With r²SCAN on rescaled PBEsol geometries, we obtain for a free-standing 1.2 nm thick (110) film of Al1 Co1 (space group Pm-3m) (6 atomic layers, with 8.9 Cl atoms/nm² adsorbed in an ordered layer on the top face, 300 K, current along [1-10]) (remark: not checked against measurements; the adsorbed atoms are so close that they probably repel and overlap) a ballistic conductance per width of 5.26 G₀/nm, a ballistic conductance per cross-sectional area of 0.340 ×10¹⁵ S/m², a ratio to the bulk's ballistic conductance per area of 0.897, a ratio to the bulk's conductivity (at the same constant relaxation time) of 0.498 and a ratio to the clean film's ballistic conductance (along the same crystal direction) of 0.801.
With RPBE on rescaled r²SCAN geometries, we obtain for a free-standing 0.32 nm thick (11-20) film of Pd2 Si1 (space group P-62m) (5 atomic layers, unlike faces with the top one Pd-terminated and cut 0.44 Å above the next Pd layer, 300 K, current along [0001]) (remark: not checked against measurements) a ballistic conductance per width of 2.09 G₀/nm, a ballistic conductance per cross-sectional area of 0.492 ×10¹⁵ S/m², a ratio to the bulk's ballistic conductance per area of 1.04 and a ratio to the bulk's conductivity (at the same constant relaxation time) of 0.570.
Calculations on a free-standing 0.78 nm thick (100) film of Pt (space group Fm-3m) (4 atomic layers, 300 K, current along [011]) with PBEsol (remark: not checked against measurements) yield a ballistic conductance per width (Fermi level shifted by -0.2 eV) of 16.7 G₀/nm, a ballistic conductance per width (Fermi level shifted by -0.1 eV) of 16.5 G₀/nm, a ballistic conductance per width (Fermi level shifted by +0.1 eV) of 15.1 G₀/nm and a ballistic conductance per width (Fermi level shifted by +0.2 eV) of 12.3 G₀/nm.
Calculations on a free-standing 0.62 nm thick (111) film of NiSi2 (space group Fm-3m) (6 atomic layers, both faces Si-terminated and cut 0.78 Å above the next Ni layer, with 8 O atoms/nm² adsorbed in an ordered layer on the top face, 300 K, current along [1-21]) with RPBE on rescaled r²SCAN geometries (remark: not checked against measurements) yield a ballistic conductance per width (Fermi level shifted by -0.2 eV) of 2.44 G₀/nm, a ballistic conductance per width (Fermi level shifted by -0.1 eV) of 2.58 G₀/nm, a ballistic conductance per width (Fermi level shifted by +0.1 eV) of 3.87 G₀/nm and a ballistic conductance per width (Fermi level shifted by +0.2 eV) of 4.20 G₀/nm.
Calculations on a free-standing 0.77 nm thick (100) film of Ir (space group Fm-3m) (4 atomic layers, with 6.7 N atoms/nm² adsorbed in an ordered layer on the top face, 300 K, current along [011]) with PBEsol + non-self-consistent spin-orbit coupling on rescaled r²SCAN geometries (remark: not checked against measurements) yield a ballistic conductance per width (Fermi level shifted by -0.2 eV) of 12.4 G₀/nm, a ballistic conductance per width (Fermi level shifted by -0.1 eV) of 12.8 G₀/nm, a ballistic conductance per width (Fermi level shifted by +0.1 eV) of 11.1 G₀/nm and a ballistic conductance per width (Fermi level shifted by +0.2 eV) of 11.1 G₀/nm.
Calculations on a free-standing 1.83 nm thick (100) film of Nb (space group Im-3m) (11 atomic layers, 300 K, current along [011]) with PBEsol on rescaled r²SCAN geometries (remark: not checked against measurements) yield a ballistic conductance per width (Fermi level shifted by -0.2 eV) of 34.3 G₀/nm, a ballistic conductance per width (Fermi level shifted by -0.1 eV) of 31.8 G₀/nm, a ballistic conductance per width (Fermi level shifted by +0.1 eV) of 22.9 G₀/nm and a ballistic conductance per width (Fermi level shifted by +0.2 eV) of 21.2 G₀/nm.
Calculations on a free-standing 1.06 nm thick (110) film of Al1 Ir1 (space group Pm-3m) (5 atomic layers, 300 K, current along [001]) with PBEsol + non-self-consistent spin-orbit coupling on rescaled r²SCAN geometries (remark: not checked against measurements) yield a ballistic conductance per width (Fermi level shifted by -0.2 eV) of 11.4 G₀/nm, a ballistic conductance per width (Fermi level shifted by -0.1 eV) of 11.1 G₀/nm, a ballistic conductance per width (Fermi level shifted by +0.1 eV) of 9.48 G₀/nm and a ballistic conductance per width (Fermi level shifted by +0.2 eV) of 9.06 G₀/nm.
Calculations on a free-standing 2.34 nm thick (001) film of TiSi2 (space group Fddd) (with a the shortest axis and c the longest, 11 atomic layers, 300 K, current along [100]) with r2SCAN (remark: not checked against measurements) yield a ballistic conductance per width (Fermi level shifted by -0.2 eV) of 17.5 G₀/nm, a ballistic conductance per width (Fermi level shifted by -0.1 eV) of 16.1 G₀/nm, a ballistic conductance per width (Fermi level shifted by +0.1 eV) of 15.6 G₀/nm and a ballistic conductance per width (Fermi level shifted by +0.2 eV) of 17.2 G₀/nm.
With r2SCAN, we obtain for a free-standing 1.87 nm thick (110) film of Ta (space group Im-3m) (8 atomic layers, 300 K, current along [001]) (remark: not checked against measurements) a ballistic conductance per width (Fermi level shifted by -0.2 eV) of 41.9 G₀/nm, a ballistic conductance per width (Fermi level shifted by -0.1 eV) of 41.0 G₀/nm, a ballistic conductance per width (Fermi level shifted by +0.1 eV) of 37.8 G₀/nm and a ballistic conductance per width (Fermi level shifted by +0.2 eV) of 35.0 G₀/nm.
With RPBE on rescaled r²SCAN geometries, we obtain for a free-standing 1.53 nm thick (111) film of Co1 Si2 (space group Fm-3m) (15 atomic layers, both faces Si-terminated and cut 0.77 Å above the next Co layer, 300 K, current along [1-21]) (remark: not checked against measurements) a ballistic conductance per width (Fermi level shifted by -0.2 eV) of 16.6 G₀/nm, a ballistic conductance per width (Fermi level shifted by -0.1 eV) of 15.8 G₀/nm, a ballistic conductance per width (Fermi level shifted by +0.1 eV) of 14.9 G₀/nm and a ballistic conductance per width (Fermi level shifted by +0.2 eV) of 13.1 G₀/nm.
Calculations on a free-standing 0.18 nm thick (010) film of Si1 Ti1 (space group Pnma) (1 atomic layer, 300 K, current along [001]) with r2SCAN (remark: not checked against measurements; partly reconstructed from the ideal cut; magnetic here, unlike the bulk, perhaps spuriously; functionals differ widely on its moments; gapped, so only thermal carriers conduct and the value is very unsure) yield a ballistic conductance per width of 0.0924 G₀/nm, a ballistic conductance per cross-sectional area of 0.0394 ×10¹⁵ S/m², a ratio to the bulk's ballistic conductance per area of 0.170 and a ratio to the bulk's conductivity (at the same constant relaxation time) of 0.0978.
With PBEsol + non-self-consistent spin-orbit coupling on rescaled r²SCAN geometries, we obtain for a free-standing 0.51 nm thick (10-10) film of N1 Ta1 (space group P-6m2) (4 atomic layers, unlike faces with the top one Ta-terminated, 300 K, current along [0001]) (remark: not checked against measurements; a lower magnetic state may have been missed) a ballistic conductance per width (Fermi level shifted by -0.2 eV) of 6.67 G₀/nm, a ballistic conductance per width (Fermi level shifted by -0.1 eV) of 5.40 G₀/nm, a ballistic conductance per width (Fermi level shifted by +0.1 eV) of 4.22 G₀/nm and a ballistic conductance per width (Fermi level shifted by +0.2 eV) of 4.45 G₀/nm.
Calculations on a free-standing 1.71 nm thick (001) film of P1 Ta1 (space group I41md) (12 atomic layers, unlike faces with the top one Ta-terminated, 300 K, current along the less conductive in-plane <100> axis) with PBEsol + non-self-consistent spin-orbit coupling on rescaled r²SCAN geometries (remark: not checked against measurements; functionals differ widely on its moments) yield a ballistic conductance per width of 7.91 G₀/nm, a ballistic conductance per cross-sectional area of 0.361 ×10¹⁵ S/m², a ratio to the bulk's ballistic conductance per area of 10.1 and a ratio to the bulk's conductivity (at the same constant relaxation time) of 7.45.
With r2SCAN, we obtain for a free-standing 0.62 nm thick (001) film of Ru2 Si1 (space group Pnma) (10 atomic layers, both faces Si-terminated and cut 0.24 Å above the next Ru layer, 300 K, current along [010]) (remark: not checked against measurements) a ballistic conductance per width (Fermi level shifted by -0.2 eV) of 5.29 G₀/nm, a ballistic conductance per width (Fermi level shifted by -0.1 eV) of 4.58 G₀/nm, a ballistic conductance per width (Fermi level shifted by +0.1 eV) of 5.73 G₀/nm and a ballistic conductance per width (Fermi level shifted by +0.2 eV) of 6.60 G₀/nm.
Calculations on a free-standing 0.8 nm thick (0001) film of Mo1 P1 (space group P-6m2) (5 atomic layers, both faces Mo-terminated, 300 K, current along [1-100]) with PBEsol on rescaled r²SCAN geometries (remark: not checked against measurements; functionals differ widely on its moments) yield a ballistic conductance per width of 10.7 G₀/nm, a ballistic conductance per cross-sectional area of 1.05 ×10¹⁵ S/m², a ratio to the bulk's ballistic conductance per area of 1.69 and a ratio to the bulk's conductivity (at the same constant relaxation time) of 0.868.
With RPBE on rescaled r²SCAN geometries, we obtain for a free-standing 0.73 nm thick (111) film of Mo (space group Im-3m) (8 atomic layers, with 5.8 Cl atoms/nm² adsorbed in an ordered layer on the top face, 300 K, current along [1-21]) (remark: not checked against measurements) a ballistic conductance per width (Fermi level shifted by -0.2 eV) of 5.76 G₀/nm, a ballistic conductance per width (Fermi level shifted by -0.1 eV) of 5.91 G₀/nm, a ballistic conductance per width (Fermi level shifted by +0.1 eV) of 4.99 G₀/nm and a ballistic conductance per width (Fermi level shifted by +0.2 eV) of 2.93 G₀/nm.
Calculations on a free-standing 0.66 nm thick (111) film of Rh (space group Fm-3m) (3 atomic layers, with 8 Cl atoms/nm² adsorbed in an ordered layer on the top face, 300 K, current along [10-1]) with r2SCAN (remark: not checked against measurements; the adsorbed atoms are so close that they probably repel and overlap) yield a ballistic conductance per width of 13.3 G₀/nm, a ballistic conductance per cross-sectional area of 1.56 ×10¹⁵ S/m², a ratio to the bulk's ballistic conductance per area of 0.676, a ratio to the bulk's conductivity (at the same constant relaxation time) of 0.441 and a ratio to the clean film's ballistic conductance (along the same crystal direction) of 0.752.
With PBEsol on rescaled r²SCAN geometries, we obtain for a free-standing 0.21 nm thick (0001) film of Si2 V1 (space group P6222) (1 atomic layer, 300 K, current along [10-10]) (remark: not checked against measurements) a ballistic conductance per width of 3.25 G₀/nm, a ballistic conductance per cross-sectional area of 1.20 ×10¹⁵ S/m², a ratio to the bulk's ballistic conductance per area of 2.82, a ratio to the bulk's conductivity (at the same constant relaxation time) of 8.59 and a share of the ballistic conductance in the majority spin channel of 49 %.
Calculations on a free-standing 0.21 nm thick (110) film of Al1 Ru1 (space group Pm-3m) (1 atomic layer, 300 K, current along [1-10]) with PBEsol on rescaled r²SCAN geometries (remark: not checked against measurements) yield a ballistic conductance per width of 4.84 G₀/nm, a ballistic conductance per cross-sectional area of 1.78 ×10¹⁵ S/m², a ratio to the bulk's ballistic conductance per area of 1.30, a ratio to the bulk's conductivity (at the same constant relaxation time) of 1.75 and a share of the ballistic conductance in the majority spin channel of 41 %.
With PBEsol on rescaled r²SCAN geometries, we obtain for a free-standing 1.27 nm thick (111) film of Co1 Si1 (space group P213) (20 atomic layers, unlike faces with the top one Co-terminated and cut 0.71 Å above the next Si layer, 300 K, current along [10-1]) (remark: not checked against measurements; functionals differ widely on its moments) a ballistic conductance per width of 3.35 G₀/nm, a ballistic conductance per cross-sectional area of 0.205 ×10¹⁵ S/m², a ratio to the bulk's ballistic conductance per area of 2.70, a ratio to the bulk's conductivity (at the same constant relaxation time) of 1.63 and a share of the ballistic conductance in the majority spin channel of 38 %.
With RPBE on rescaled r²SCAN geometries, we obtain for a free-standing 2.99 nm thick (0001) film of Ru (space group P63/mmc) (14 atomic layers, 300 K, current along [11-20]) (remark: not checked against measurements) a ballistic conductance per width of 57.6 G₀/nm, a ballistic conductance per cross-sectional area of 1.48 ×10¹⁵ S/m², a ratio to the bulk's ballistic conductance per area of 1.03 and a ratio to the bulk's conductivity (at the same constant relaxation time) of 0.920.
With r2SCAN, we obtain for a free-standing 1.05 nm thick (110) film of RhAl (space group Pm-3m) (5 atomic layers, with 8 O atoms/nm² adsorbed in an ordered layer on the top face, 300 K, current along [1-10]) (remark: not checked against measurements) a ballistic conductance per width of 4.15 G₀/nm, a ballistic conductance per cross-sectional area of 0.306 ×10¹⁵ S/m², a ratio to the bulk's ballistic conductance per area of 0.743, a ratio to the bulk's conductivity (at the same constant relaxation time) of 0.441 and a ratio to the clean film's ballistic conductance (along the same crystal direction) of 0.790.
With RPBE on rescaled r²SCAN geometries, we obtain for a free-standing 0.61 nm thick (100) film of Al3 Sc1 (space group Pm-3m) (3 atomic layers, both faces Al-terminated, with 6 H atoms/nm² adsorbed in an ordered layer on the top face, 300 K, current along [010]) (remark: not checked against measurements) a ballistic conductance per width (Fermi level shifted by -0.2 eV) of 5.82 G₀/nm, a ballistic conductance per width (Fermi level shifted by -0.1 eV) of 5.60 G₀/nm, a ballistic conductance per width (Fermi level shifted by +0.1 eV) of 5.02 G₀/nm and a ballistic conductance per width (Fermi level shifted by +0.2 eV) of 4.62 G₀/nm.
Calculations on a free-standing 1.06 nm thick (100) film of N1 Ti1 (space group Fm-3m) (5 atomic layers, 300 K, current along [001]) with PBEsol on rescaled r²SCAN geometries (remark: not checked against measurements) yield a ballistic conductance per width of 16.1 G₀/nm, a ballistic conductance per cross-sectional area of 1.19 ×10¹⁵ S/m², a ratio to the bulk's ballistic conductance per area of 1.05 and a ratio to the bulk's conductivity (at the same constant relaxation time) of 0.947.
With PBEsol + non-self-consistent spin-orbit coupling on rescaled r²SCAN geometries, we obtain for a free-standing 0.44 nm thick (110) film of Ag (space group Fm-3m) (3 atomic layers, 300 K, current along [001]) (remark: not checked against measurements) a ballistic conductance per width of 5.23 G₀/nm, a ballistic conductance per cross-sectional area of 0.944 ×10¹⁵ S/m², a ratio to the bulk's ballistic conductance per area of 1.08 and a ratio to the bulk's conductivity (at the same constant relaxation time) of 0.935.
Calculations on a free-standing 0.74 nm thick (111) film of Al1 Ni1 (space group Pm-3m) (9 atomic layers, both faces Al-terminated, with 7.1 H atoms/nm² adsorbed in an ordered layer on the top face, 300 K, current along [1-21]) with RPBE on rescaled r²SCAN geometries (remark: not checked against measurements) yield a ballistic conductance per width (Fermi level shifted by -0.2 eV) of 8.09 G₀/nm, a ballistic conductance per width (Fermi level shifted by -0.1 eV) of 6.93 G₀/nm, a ballistic conductance per width (Fermi level shifted by +0.1 eV) of 7.63 G₀/nm and a ballistic conductance per width (Fermi level shifted by +0.2 eV) of 7.60 G₀/nm.
With RPBE on rescaled r²SCAN geometries, we obtain for a free-standing 0.42 nm thick (101) film of Ir1 Si1 (space group Pnma) (6 atomic layers, both faces Ir-terminated and cut 0.21 Å above the next Si layer, 300 K, current along [010]) (remark: not checked against measurements; partly reconstructed from the ideal cut) a ballistic conductance per width of 3.14 G₀/nm, a ballistic conductance per cross-sectional area of 0.579 ×10¹⁵ S/m², a ratio to the bulk's ballistic conductance per area of 0.857 and a ratio to the bulk's conductivity (at the same constant relaxation time) of 0.779.
With PBEsol on rescaled r²SCAN geometries, we obtain for a free-standing 1.71 nm thick (100) film of PtAl (space group P213) (14 atomic layers, both faces Al/Pt-terminated and cut 0.92 Å above the next Al/Pt layer, 300 K, current along the more conductive in-plane <100> axis) (remark: not checked against measurements) a ballistic conductance per width of 5.38 G₀/nm, a ballistic conductance per cross-sectional area of 0.245 ×10¹⁵ S/m², a ratio to the bulk's ballistic conductance per area of 1.17 and a ratio to the bulk's conductivity (at the same constant relaxation time) of 1.18.
With RPBE on rescaled r²SCAN geometries, we obtain for a free-standing 0.51 nm thick (110) film of Cu (space group Fm-3m) (4 atomic layers, 300 K, current along [001]) (remark: not checked against measurements) a ballistic conductance per width (Fermi level shifted by -0.2 eV) of 6.75 G₀/nm, a ballistic conductance per width (Fermi level shifted by -0.1 eV) of 7.03 G₀/nm, a ballistic conductance per width (Fermi level shifted by +0.1 eV) of 7.51 G₀/nm and a ballistic conductance per width (Fermi level shifted by +0.2 eV) of 7.72 G₀/nm.
With PBEsol on rescaled r²SCAN geometries, we obtain for a free-standing 0.91 nm thick (110) film of Mo1 Si2 (space group I4/mmm) (4 atomic layers, 300 K, current along [1-10]) (remark: not checked against measurements) a ballistic conductance per width of 5.91 G₀/nm, a ballistic conductance per cross-sectional area of 0.507 ×10¹⁵ S/m², a ratio to the bulk's ballistic conductance per area of 4.17 and a ratio to the bulk's conductivity (at the same constant relaxation time) of 3.43.
With r2SCAN, we obtain for a free-standing 1.09 nm thick (112) film of NbP (space group I41md) (10 atomic layers, unlike faces with the top one Nb-terminated, 300 K, current along [1-10]) (remark: not checked against measurements; magnetic here, unlike the bulk, perhaps spuriously; functionals differ widely on its moments) a ballistic conductance per width (Fermi level shifted by -0.2 eV) of 1.50 G₀/nm, a ballistic conductance per width (Fermi level shifted by -0.1 eV) of 2.01 G₀/nm, a ballistic conductance per width (Fermi level shifted by +0.1 eV) of 2.17 G₀/nm and a ballistic conductance per width (Fermi level shifted by +0.2 eV) of 2.74 G₀/nm.
With PBEsol + non-self-consistent spin-orbit coupling on rescaled r²SCAN geometries, we obtain for a free-standing 1.12 nm thick (100) film of Pt1 Si1 (space group Pnma) (16 atomic layers, both faces Si-terminated and cut 0.96 Å above the next Pt layer, 300 K, current along [010]) (remark: not checked against measurements) a ballistic conductance per width of 5.93 G₀/nm, a ballistic conductance per cross-sectional area of 0.411 ×10¹⁵ S/m², a ratio to the bulk's ballistic conductance per area of 1.01 and a ratio to the bulk's conductivity (at the same constant relaxation time) of 0.971.